Within PET-OMAD-S (machine-learned potential), Bi substituting for Hf (site 1 of 2) in Hf2ZrTaS8 [P2/m] (1 in 4) (remark: doubtful: it includes the strain energy of another functional's geometry) is found to have a substitution energy E_sub of 4.9 eV.
A vanadium substitutional on Ge in GeSi2O6 [C2/c] (substitution level 1/4) was studied in PBEsol, where its substitution energy E_sub equals -1.4 eV.
A Cu substitutional on Nb in beta-W-type Nb3In (substitution level 1/24) was studied in MACE-MPA-0 (machine-learned potential), where its substitution energy E_sub equals 0.7 eV.
A Ni substitutional on Pd in Pd3In7 [Im-3m] (substitution level 1/12) was studied in BEEF-vdW (remark: doubtful: it includes the strain energy of another functional's geometry), where its substitution energy E_sub equals 0.8 eV.